Simulation summary

According to LDA, the (100) surface plane of In₅PAs₂Sb₂ in I-4m2 (8.8 Å thick film) (remark: doubtful: it includes the strain energy of another functional's geometry) has a surface energy per unit area of 0.59 J m-2.
According to PBEsol, a neutral barium self-interstitial in Ba₄PtO₆ in R-3c (vs. pure elements, 44 atoms/cell) has a formation energy E_f of 2.87 eV.